First-principles data

| compound | space group | case | theory | result |
|---|---|---|---|---|
| Fe₂CoSn | Cmcm | - | DFT-r2SCAN | density 8.52 g/cm^3; decomposition energy (negative if stable) 187 meV/atom; cohesive energy of the solid 4.27 eV per atom; electronic density of states at the Fermi level N(EF) 0.44 per eV per atom |
| ScPS₄ | P-1 | - | r2SCAN+rVV10 | density 2.45 g/cm^3; cohesive energy of the solid 4.42 eV per atom |
| SbI₂Cl | P1 | - | r2SCAN+rVV10 | density 4.39 g/cm^3; decomposition energy (negative if stable) 36 meV/atom; cohesive energy of the solid 2.33 eV per atom |
| PdGa₂O₅ | C2/c | - | DFT-r2SCAN | density 6.19 g/cm^3; decomposition energy (negative if stable) 51 meV/atom; cohesive energy of the solid 4.42 eV per atom |
| SrFe₂Si₂ | I4/mmm | - | DFT-PBEsol | density 5.21 g/cm^3; decomposition energy (negative if stable) 90 meV/atom; electronic density of states at the Fermi level N(EF) 0.70 per eV per atom |
| BaBe₅P₄ | I-4 | - | DFT-r2SCAN | density 3.31 g/cm^3; decomposition energy (negative if stable) 29 meV/atom; cohesive energy of the solid 4.02 eV per atom |
| Be₁₃Si₃B₆C₂ | I-43m | - | DFT-r2SCAN | density 2.48 g/cm^3; decomposition energy (negative if stable) 30 meV/atom; cohesive energy of the solid 4.91 eV per atom |
| NiRh₄Bi₅ | P4/mmm | - | r2SCAN+rVV10 | density 11.88 g/cm^3; decomposition energy (negative if stable) 246 meV/atom; cohesive energy of the solid 4.04 eV per atom; electronic density of states at the Fermi level N(EF) 0.65 per eV per atom |
| LaAu3C3 | R-3m | - | DFT-r2SCAN | density 10.51 g/cm^3; decomposition energy (negative if stable) 239 meV/atom; cohesive energy of the solid 5.49 eV per atom; electronic density of states at the Fermi level N(EF) 0.17 per eV per atom |
| ZnGaSe₂ | Cmc2₁ | - | r2SCAN+rVV10 | density 5.12 g/cm^3; decomposition energy (negative if stable) 24 meV/atom; cohesive energy of the solid 3.26 eV per atom |
| Zn₃HfS₅ | Pmn2₁ | - | r2SCAN+rVV10 | density 4.91 g/cm^3; decomposition energy (negative if stable) 19 meV/atom; cohesive energy of the solid 4.24 eV per atom |
| Nb₂SeS₂ | P2₁/m | - | r2SCAN+rVV10 | density 5.76 g/cm^3; decomposition energy (negative if stable) 44 meV/atom; cohesive energy of the solid 5.69 eV per atom; electronic density of states at the Fermi level N(EF) 0.38 per eV per atom |
| Nb15Ga | Pm-3m | no spin | DFT-r2SCAN | density 8.49 g/cm^3; cohesive energy of the solid 6.25 eV per atom; electronic density of states at the Fermi level N(EF) 1.237 per eV per atom |
| TiAg₅Hg | P4/nmm | - | DFT-r2SCAN | density 10.56 g/cm^3; decomposition energy (negative if stable) 8 meV/atom; cohesive energy of the solid 2.81 eV per atom; electronic density of states at the Fermi level N(EF) 0.37 per eV per atom |
| CaMgFeTe3 | P1 | - | DFT-r2SCAN | density 4.73 g/cm^3; decomposition energy (negative if stable) 80 meV/atom; cohesive energy of the solid 3.50 eV per atom |
| HfZr₃Os₃Si₂ | P-62m | - | DFT-r2SCAN | density 11.50 g/cm^3; cohesive energy of the solid 7.06 eV per atom; electronic density of states at the Fermi level N(EF) 0.624 per eV per atom |